* Sc2NiP (Amm2, #38): r2SCAN bulk modulus B 118 GPa